Calculated properties

Compound; Case; Functional; Remark; in-plane stress along the 6.62 Å cell edge in the bulk crystal at the same strain (tensile positive) [GPa]; in-plane normal stress of the equally strained bulk transverse to the 6.62 Å lattice vector (positive in tension) [GPa]; Absolute in-plane shear stress of the equally strained bulk along the 6.62 Å lattice vector [GPa]; Surface stress fxx (x along the 6.62 Å cell edge, tensile > 0) [N/m]; Surface stress component perpendicular to the 6.62 Å axis (positive in tension) [N/m]; Magnitude of the shear component of the surface stress along the 6.62 Å axis [N/m]
slab model of the monoclinic Hf₀.₅Zr₀.₅O₂ (-111) surface (P21/c, free-standing, 5 cation layers); alternating Hf and Zr planes, -1.5% biaxial strain, clean surfaces; r²SCAN+rVV10; not checked against measurements; -6.38; -7.45; 0.89; 3.71; 2.40; 0.12